First-principles data

Ni₂ScTb₂ in No. 12, Hᵢ by DFT-r2SCAN (remark: 4f moments left out) → binding energy of one added H atom 0.88 eV, volume that one added H atom takes up -0.2 Å³, change of the cell's net moment with one H atom added 0.00 μB
SrLaAl4 in Imm2, interstitial H by DFT-r2SCAN → binding energy of one added H atom 0.54 eV, volume that one added H atom takes up 3.4 Å³, change of the cell's net moment with one H atom added -1.2 μB